{"formula": "surface-hydroxylated (0001) α-Al2O3 (areal density of bridging OH = 15.3 nm⁻²)", "case": "Si atom (in a molecule with no bond to the surface; bonded to N and 3 C; one of 2 alike) of intact adsorbed SiMe3(NHSiMe3), coverage 0.73 per nm²", "xc": "r²SCAN ΔSCF on r²SCAN+rVV10 geometries", "remark": "its lab check passed, but had no case like this", "Si 2p3/2 core-level binding energy (CLBE, from the surface's pre-adsorption vacuum level, aligned to one measured peak) [eV]": 104.93}
{"formula": "orthorhombic Sb2Se3", "sg": "Pnma, orthorhombic", "case": "Ti_i", "xc": "r²SCAN+rVV10 with HSE06 band edges", "remark": "a lower state may be missing; a charge may not be stable", "lowest stable charge state [e]": -2}
{"formula": "bare GaN(10-10)", "case": "ordered monolayer of the thiol C7H8S (R-SH → RS* + H*, R = benzyl, H* on a surface anion)", "xc": "rev-vdW-DF2", "remark": "not checked against measurements; a small difference, which magnifies errors", "reaction energy per additional molecule as coverage goes from 2.43 to 3.04 nm⁻² (negative if favourable) [eV]": -2.6, "reaction energy per additional molecule as coverage goes from 3.04 to 4.06 nm⁻² (negative if favourable) [eV]": -3.1}
{"formula": "amorphous Y2Si2O7", "case": "one triplet O2 molecule", "xc": "transition-state theory on r²SCAN+rVV10", "remark": "not checked against measurements; a learned potential made the glass; the search can miss sites where the gas takes an electron or reacts; uncertain by an order of magnitude or more; a real film may be far more permeable; in some cells a lower path may be missing, or what the saddle joins is unconfirmed, or the barrier is only a lower bound for its path, or the gas is partly an ion, which semilocal DFT favours, or some of the gas's spin passes to the glass, or one of the path's saddles is unconfirmed, so the barrier may be too low, or the top is approximate, as no saddle converged", "log10 of the permeation coefficient in mol/(m·s·Pa) (low-pressure limit, 25 °C, median of 5 cells)": -61.9, "log10 of the permeation coefficient in mol/(m·s·Pa) (low-pressure limit, 200 °C, median of 5 cells)": -44.8, "log10 of the permeation coefficient in mol/(m·s·Pa) (low-pressure limit, 400 °C, median of 5 cells)": -36.1, "log10 of the permeation coefficient in mol/(m·s·Pa) (low-pressure limit, 900 °C, median of 5 cells)": -27.2}